Computed values

Na3CrS4 (I-43m) by DFT (r2SCAN) => net spin moment 0.1 μ_B/atom
Na4SiSe4 (P-42_1c) by DFT (PBE) => net spin moment 0.0 μ_B/atom
potassium sodium niobium oxide (KNa2NbO4) (Pc) by DFT (r2SCAN) => net spin moment 0.0 μ_B/atom
Ba2Mo5O6N3 (P-4m2) by DFT (r2SCAN) => net spin moment 0.0 μ_B/atom
Chevrel-phase Mo6LaS8 by DFT (PBE) => net spin moment 0.0 μ_B/atom
Ag7O6 (R-3m) by DFT (r2SCAN) => net spin moment 0.0 μ_B/atom
niobium iron carbide (Nb2FeC) (P6_3/mmc) by DFT (PBE) => net spin moment 0.4 μ_B/atom
Be5Si5C6N2 (P3m1) by DFT (r2SCAN) => net spin moment 0.0 μ_B/atom
strontium tin vanadium oxide (Sr4Sn3VO12) (P2_1/c) by r2SCAN+U => net spin moment 0.0 μ_B/atom
strontium chromium arsenide (SrCrAs2) (P2_1/m) by DFT (PBE) => net spin moment 0.0 μ_B/atom
B2 RhFe by DFT (PBE) => net spin moment 0.0 μ_B/atom; vs observed: saturation moment per atom 1.85 μB (CsCl-type, polycrystal, 52.0 at.% Rh; high-temperature ferromagnetic phase, extrapolated to 0 K, magnetization)
Pt-Sn compound Pt5Sn (Cmmm) by DFT (PBE) => net spin moment 0.0 μ_B/atom
silver zinc aluminum telluride (AgZn2AlTe4) (I-4) by HSEsol => net spin moment 0.0 μ_B/atom
CsCl-type RbI (Pm-3m) by DFT (r2SCAN) => net spin moment 0.0 μ_B/atom
NiMnSbO6 (Cmmm) by DFT (r2SCAN) => net spin moment 0.4 μ_B/atom
cubic ZrCs2I6 by DFT (PBE) => net spin moment 0.0 μ_B/atom
Hf3MnIr2 (Cmmm) by DFT (r2SCAN) => net spin moment 0.0 μ_B/atom
Ti-Ni-Al compound Ti3Ni2Al11 (I4/mmm) by DFT (r2SCAN) => net spin moment 0.0 μ_B/atom
TaSiSb (P4/nmm) by DFT (r2SCAN) => net spin moment 0.0 μ_B/atom
Li2VIO7 (P1) by r2SCAN+U => net spin moment 0.0 μ_B/atom
ScU3O12H6 (R-3) by r2SCAN+U => net spin moment 0.0 μ_B/atom
Ba3SiO3 (I-42m) by DFT (r2SCAN) => net spin moment 0.0 μ_B/atom
lithium beryllium iron nitride (Li4BeFeN4) (I222) by DFT (r2SCAN) => net spin moment 0.0 μ_B/atom
lithium yttrium phosphide (Li3Y2P3) (R-3m) by DFT (r2SCAN) => net spin moment 0.0 μ_B/atom
strontium chromium oxide (SrCrO3) (P3_121) by r2SCAN+U => net spin moment 0.0 μ_B/atom
L12 NiFe3 by DFT (r2SCAN) => net spin moment 2.3 μ_B/atom
Y-Mn-Co compound YMnCo (I4_1md) by DFT (r2SCAN) => net spin moment 0.0 μ_B/atom
barium aluminum uranium oxide (Ba2AlUO6) (Fm-3m) by DFT (r2SCAN) => net spin moment 0.0 μ_B/atom
Ba2ZnF6 (I4/mmm) by DFT (PBE) => net spin moment 0.0 μ_B/atom
CeBr2Cl2 (P2/c) by r2SCAN+rVV10 => net spin moment 0.0 μ_B/atom
Sr3Tc2O9H4 (C2) by r2SCAN+rVV10 => net spin moment 0.0 μ_B/atom
gold chromium fluoride (Au2CrF7) (C2/m) by r2SCAN+U => net spin moment 0.0 μ_B/atom